Crystal & Space group & Case & Functional & Remark & Result \\
\hline
GaIn$_2$Se$_3$ & C2/m & - & rVV10 & - & computed band gap 0.4 eV \\
AgLi$_2$AsS$_4$ & I-42m & - & GGA-PBEsol & - & electron effective mass 0.49 m_e \\
BeRbCl$_3$ & Cmc2$_1$ & uniaxial strain ε = +1.6% along [001] & HSE06+BSE & - & refractive index at 589 nm with excitons 1.753 \\
ScBa$_2$O$_3$ & Immm & uniaxial strain ε = +1.5% along [001] & r²SCAN+SOC & - & volume 19 Å³/atom \\
GeSnS$_2$Se$_2$ & Pm & - & r²SCAN+rVV10 & - & electron effective mass 0.45 m_e \\
IrWO$_4$ & Cmmm & - & GGA-PBEsol & - & density of states within about 0.2 eV of the Fermi level 0.269 states/eV per atom; shear modulus (Hill average) 93.56 GPa; Young's modulus (Hill average) 253.6 GPa; Drude plasma energy (mean over directions) 3.699 eV; resistivity times mean free path, ρλ (mean over directions) 18.67 10⁻¹⁶ Ω m²; Poisson's ratio (Hill average) 0.355 \\
Li$_3$SbSeS$_3$ & Cm & - & GGA-PBEsol & - & shear modulus (Hill average) 11.35 GPa; Young's modulus (Hill average) 30.20 GPa; highest zone-centre vibration of the computed cell 398.1 cm⁻¹; energy of mixing from Li3SbS4 and Li3SbSe4 in the I-42m structure 0.840 meV/atom; Poisson's ratio (Hill average) 0.331; longitudinal speed of sound in a polycrystal 3.880 km/s \\
NiMo$_2$ & I4/mcm & - & r2SCAN meta-GGA & - & density 9.944 g/cm³; mean distance to the nearest neighbour 2.479 Å; lattice constant a 5.919 Å; lattice constant c 4.777 Å; mean distance from the Mo site to its 15 nearest neighbours 2.880 Å \\
Br$_3$F & Cmc2$_1$ & P = 4 GPa & HSE06+D3 & - & longest distance from F to its first shell of neighbours 1.882 Å; change in volume -25.49 % \\
beta-ZrSi & - & uniaxial strain ε = +2.4% along [010] & DFT-LDA & - & density of states within about 0.2 eV of the Fermi level 0.297 states/eV per atom; mean Fermi velocity 4.982 10⁵ m/s \\
FrK4Br5 & Immm & +3.6% uniaxial strain along [010] & r²SCAN+D3(BJ) & without LO-TO splitting & highest zone-center phonon 147 cm-1 \\
Mg$_6$S$_2$Te$_3$Se & P1 & - & HISS & doubtful & hole mass (harmonic mean over directions) 0.785 m_e \\